Task: estimate the GFN1-xTB (tight binding) result for TiO2(B) [C2/m] (at 2 GPa).
Answer: wavenumber of the lowest-lying optical phonon at the Brillouin zone centre (negative if imaginary) 108.0 cm-1

Q: What does PBEsol give for BiSrBa [Imm2, #44]?
A: The lattice parameter a is 5.125 Å, the unit-cell parameter b is 5.173 Å, the c-axis length is 18.40 Å, the mass per unit volume is 5.907 g/cm^3 and the average nearest-neighbor distance is 3.478 Å.